[BEEF-vdW on rev-vdW-DF2 geometries] clean Pd(111), ordered monolayer of the carboxylic acid C5H10O2 (R-COOH → RCOO* + ½ H2, R = butyl), packing density 4.36 molecules/nm², 2 per supercell (remark: not checked against measurements; r2SCAN+rVV10's magnetism here may be an artefact): reaction energy per molecule (from the uncoated surface and the gas, negative if favourable) = -0.20 eV, work function of the uncoated surface = 5.47 eV